Al₆As₄BiSb [C222, no. 21] | LAK | directionally averaged hole effective mass (harmonic mean): 0.234 m₀
Sb₂SeTe₂ [Cm, no. 8] | PBE (remark: doubtful: the gap is so narrow that the bands may be inverted) | directionally averaged hole effective mass (harmonic mean): 0.574 m₀